Calculated properties

Compound	Symmetry	Functional	Result
TiRhIrIn	F-43m	r2SCAN	sizes of spin moments (with spin-orbit coupling, Rh) 0.45 μB; sizes of spin moments (with spin-orbit coupling, Ir) 0.23 μB; net spin moment (with spin-orbit coupling) 0.81 μB per formula unit
Tl3NpCl6	P21/c	r2SCAN+U	sizes of spin moments (with spin-orbit coupling, Np) 3.57 μB; net spin moment (with spin-orbit coupling) 3.88 μB per formula unit
NpMnCoP2	I-4m2	r2SCAN	sizes of spin moments (with spin-orbit coupling, Np) 3.36 μB; sizes of spin moments (with spin-orbit coupling, Mn) 0.34 μB
Ta2MnFeIr2Zn2	P-4m2	r2SCAN	sizes of spin moments (with spin-orbit coupling, Mn) 3.61 μB; sizes of spin moments (with spin-orbit coupling, Fe) 2.44 μB; net spin moment (with spin-orbit coupling) 1.43 μB per formula unit
Ca2YbCu2O4Br2	I4/mmm	r2SCAN+U+rVV10	sizes of spin moments (with spin-orbit coupling, Yb) 0.55 μB; sizes of spin moments (with spin-orbit coupling, Cu) 0.34 μB
Ti5MnIr6	P2/m	r2SCAN	sizes of spin moments (with spin-orbit coupling, Mn) 3.88 μB
KMnBi	P4/nmm	r2SCAN+rVV10	sizes of spin moments (with spin-orbit coupling, Mn) 4.34 μB
CePt2GaSi	P4/nmm	r2SCAN	sizes of spin moments (with spin-orbit coupling, Ce) 0.85 μB